First-principles data

LiSr4Si4N8F (P4nc); r²SCAN shifted to the HSE06 gap; refractive index extrapolated to infinite wavelength: 2.00; high-frequency dielectric constant: 4.02; real refractive index (589 nm): 2.05; optical anisotropy Δn in the long-wavelength limit: 0.002; birefringence at 589 nm: 0.003; Abbe number V_d: 31